We ran DD-PBE0 on HSE06 geometries on a N-vacancy complex (N_Ge–V_Ge) in diamond-cubic germanium (experimental lattice parameters, q = 0, S = 1/2, approximately Cs symmetry) (remark: probably depends on the cell's size; sensitive to the k-mesh) and found that its net spin on all the Ge atoms is 1.00 electrons and its net spin on all the N atoms is 0.00 electrons.